Simulation summary

Formula & Symmetry & System & Theory & Remark & Result \\
\hline
H-terminated Ge(111) (one H per surface Ge atom) & - & etch step (*Ge)2Ge(OH)2 + HF(g) → (*Ge)GeF(OH)2 + *GeH (HF breaking the Ge-Ge back bond; once the site has reacted with 1 H2O), 1.25 nm² cell & r2SCAN+rVV10 & not checked against measurements & adsorption energy ΔE_ads of the unreacted species (more negative = more strongly bound) -0.62 eV; reaction energy from separated reactants to product -0.13 eV; reaction energy E_rxn of product formation at the best site located, referenced to infinitely separated reactants -0.18 eV \\
bare 4H-SiC(11-20) & - & Cl atom (in BCl2; bonded to B) of reacted BCl3 (split into BCl2 (on C and Si) and Cl (on Si)), coverage 0.93 per nm² & HSE06 ΔSCF on r2SCAN+rVV10 geometries & not checked against measurements; other products may be lower; less sure, as electrons probably drifted into a level that the hole pulls down & Cl 2p3/2 binding energy shift relative to Cl bonded to B in gas-phase BCl3 -1.21 eV \\
hydroxylated (101) face of α-cristobalite SiO2 with 4.9 OH nm⁻² present as single silanols & - & band of the O-H stretch of weakly hydrogen-bonded OH bonded to Si (the lower in wavenumber of 2 such; one mode per cell) at the reacting site after the step O-H* + HfCp2Me2 → O-Hf(C5H5)2Me* + CH4, 1.6 nm² cell & rev-vdW-DF2 & such values missed their lab check in r2SCAN+rVV10; the product may have lower forms & harmonic vibrational wavenumber ν̃ 3509 cm-1 \\
corundum (Al2O3) & - & Ca dopant on an Al site next to a Hf dopant on an Al site, charge 0 & r²SCAN & such values missed their lab check & ΔEB(O 1s) relative to the perfect crystal (initial state, mean of 3 atoms 1.6 Å from the defect centre) -0.12 eV; ΔEB(O 1s) relative to the perfect crystal (initial state, mean of 3 atoms 2.8 Å from the defect centre) -0.83 eV; ΔEB(O 1s) relative to the perfect crystal (initial state, mean of 3 atoms 3.0 Å from the defect centre) 0.36 eV; ΔEB(O 1s) relative to the perfect crystal (initial state, mean of 2 atoms 4.6 Å from the defect centre) -0.32 eV \\
amorphous Ga-Zn oxide (Ga:Zn = 1:2) & - & Zn atom (bonded to 4 O; 3.54 Å from the defect) at interstitial H (charge -1; as a hydroxyl; nearest metals Ga at 2.5 Å, Zn at 2.6 Å, Zn at 2.7 Å, Zn at 2.8 Å and Ga at 2.8 Å) & r²SCAN & such values missed their lab check; a learned potential made the glass; metals trap two of the electrons, and in HSE06 such forms are almost never as stable as charge +1; the sign means little, as η is near 1 & nuclear quadrupole coupling constant C_Q of ⁶⁷Zn -18.3 MHz; EFG asymmetry parameter η 0.96 \\
transition state for diffusion of H into the stepped Ir(211) surface & - & the most weakly bound atom of an adsorbed layer of 15.1 H atoms/nm² (11 per cell), with the others left on the surface, between its most stable site on the surface and that up to 2.15 Å deep & rev-vdW-DF2 & - & lower transverse-mode frequency of hydrogen in the rigid-lattice approximation 1568 cm-1; H vibrational frequency (higher of two transverse modes, frozen lattice) 1613 cm-1 \\
reaction Ti(N(CH3)2)3(Cp)* → Ti(N(CH3)2)3* + (Cp)* on Si-terminated C54-TiSi2(111) precovered with 13.2 H per nm² & - & 1.82 nm² cell & rev-vdW-DF2 & this method missed its lab check on clean surfaces' barriers; the surface itself rearranges; the layer rearranges into a lower form than its reference; counts from the reactant's rearranged layer; the top may be too high, as its layer is in a higher form than the reactant's; the search may have missed a lower arrangement of the layer; may include a further rebuilding of the surface & activation energy from the adsorbed reactant 1.55 eV \\
m-HfO2 & - & Sc dopant on a Hf site next to a W dopant on a Hf site, charge -1, spin 1, about C1 symmetry, nucleus: Sc with 7 O at 2.07 to 2.35 Å, part of the defect, 3.25 Å from the atom with the most spin & HSE06 & transition-metal guests' couplings missed their lab check & scandium-45 isotropic hyperfine constant 3.61 MHz; ⁴⁵Sc dipolar hyperfine coupling constant T (A∥ = a_iso + 2T) 0.60 MHz \\
F adsorbed on clean Ru(10-10), coverage 4.4 nm⁻² & - & 0.92 nm² cell & r2SCAN+rVV10 & from a provisional projection; its electronic state is in doubt; r2SCAN+rVV10's magnetism here may be an artefact & average ICOHP of the F-Ru bonds for added F coordinated to 2 Ru -2.21 eV; mean ICOBI per F–Ru bond, added F with 2 Ru neighbors 0.26 \\
AlNi & Pm-3m & Zn randomly substituted for Al, 6.1 per 100 lattice sites, or 12% of the Al sites, atoms at rest, averaged over directions & r2SCAN + Kubo-Greenwood on PBEsol geometries & - & ρ0 2.5 μΩ·cm; residual resistivity per unit defect concentration 0.41 μΩ cm per % of sites \\
RuOF4 + AlH(CH3)2 → RuH(O)F3 + Al(CH3)2F (gas-phase ligand exchange) & - & - & ωB97X-D3(BJ) & - & newly formed Al–F bond distance in product 2 1.67 Å; Mayer bond order (MBO) of the newly formed Al–F bond in the second product 1.06; Hirshfeld charge at the Al center of the second product 0.65 e \\
ZrHfO4 & Pc & La dopant on a Hf site next to a W dopant on a Hf site, an ordered alloy, in its lowest form at each charge & HSE06 & the supercell may bias an open shell's anisotropy; not checked against measurements & defect level E(+1/0) − Ev, hydrostatic strain with ΔV/V₀ = -1.5% 3.264 eV; thermodynamic transition level ε(+1/0) relative to the valence band maximum under -2% biaxial strain in the (001) plane 3.215 eV; (+1/0) charge transition level above the VBM at -1% strain under uniaxial stress along [100] 3.213 eV; (+1/0) charge transition level above the VBM at +1% strain under uniaxial stress along [100] 3.304 eV \\
bond-breaking step MoO2Cl2* → MoO2Cl* + chlorine adatom on molybdenum (321) with a preadsorbed CH3 density of 7.2 nm⁻² & - & 1.11 nm² cell & harmonic transition-state theory on optB88-vdW//rev-vdW-DF2 & the same calculation in rev-vdW-DF2 missed its lab check on clean surfaces' barriers; the layer rearranges into a higher form than its reference, and a lower one may exist; the barrier may be too high, as the path starts above the reactants' lowest state; the search may have missed a lower arrangement of the layer; no saddle was found on the path; may be too fast, as any rise to the separated fragments isn't counted & log10 of the forward rate coefficient in s⁻¹ at 200 °C 7.7; log10 of the forward rate coefficient in s⁻¹ at 300 °C 8.8; log10 of the forward rate coefficient in s⁻¹ at 400 °C 9.6 \\
beta-Ga2O3 & - & Fe dopant on a Ga site next to H at an interstitial site, on the Ga site with 6 O neighbours at a mean 2.00 Å, net spin 4 μB at charge +2 and 5 μB at charge +1 & HSE06 & the pair isn't bound at some charges; such values missed their lab check & effective phonon energy ħΩ in charge state +2, along the +2/+1 configuration coordinate 42 meV; relaxation energy in charge state +1, from the equilibrium geometry of charge state +2 1.22 eV; Huang–Rhys S of the final charge state +1 after a vertical transition at the geometry of charge state +2 25; effective phonon energy ħΩ in charge state +1, along the +2/+1 configuration coordinate 43 meV; FWHM at 0 K of the luminescence from electron capture by a centre of charge +2 0.63 eV \\
amorphous oxide with a metal composition of In:Ga:Zn = 1:1:4 & - & O atom (bonded to 1 In and 2 Ga; 3.58 Å from the defect) at interstitial H (charge -1; as H on metal; nearest metals Zn at 1.8 Å, Ga at 1.8 Å, Zn at 2.2 Å, Zn at 2.5 Å and Zn at 2.7 Å) & LAK on r2SCAN geometries & such values missed their lab check; a learned potential made the glass; usually not the lowest form at this charge & ¹⁷O quadrupole coupling C_Q (eQV_zz/h) 4.65 MHz \\
O_i in amorphous InGaZnO4 with a low mass density of 5.53 g/cm³ & - & at a site where it rests at charge 0 as a peroxide ion, with O bonded to Ga at 1.94 Å, In at 2.19 Å, and O bonded to Ga at 2.02 Å, In at 2.14 Å & HISS & a learned potential made the glass; not checked against measurements, and a related check on crystals missed; a single hole may be bound too weakly; one site in one model & effective correlation energy U -1.30 eV \\
wurtzite GaN & P63mc & Fe on Ga's site next to O on N's site, charge +1, spin 5/2, about Cs symmetry, nucleus: Ga with 4 N at 1.94 to 1.96 Å, 3.17 Å from the atom with the most spin, mean of 2 alike & DD-PBE0 on HSE06 geometries & - & CQ(⁶⁹Ga) 6.06 MHz; local spin population from Voronoi analysis 0.010 electrons \\
vitreous Si4O5N2 & - & reaction Si-O + HCl → Si-Cl + H-O of one molecule with one Si-O bond, mean over 3 typical bonds & r2SCAN+rVV10 & barely checked against measurements; a learned potential made the glass; probably about 0.2 eV too low, to judge by coupled cluster on molecules; many such bonds gave no path; at some sites the attacked bond doesn't fully break; at some sites a higher saddle may lie on the way & barrier height ΔE‡ relative to the infinitely separated molecule and glass 1.66 eV; ΔE‡ relative to the molecule's lowest minimum beside the bond 1.25 eV \\
bare monoclinic WO3(001) & - & ordered monolayer of the carboxylic acid C12H22O2 (R-COOH → RCOO* + H*, R = undec-10-enyl, H* on a surface anion), 1.84 molecules per nm², 1 per cell & rev-vdW-DF2 & this kind of calculation missed its lab check; such changes were mostly too negative; protons moved, so the layer isn't quite the equation's product & ΔWF upon coating (vacuum-level offset, band bending not included) -1.26 eV \\